LDA run on Cu4Hg2SnGeS8 (space group Amm2, #38) (remark: doubtful: it includes the strain energy of another functional's geometry) finished: alloy formation enthalpy from the I-42m parent compounds Cu2HgSnS4 and Cu2HgGeS4 = 4.223 meV/atom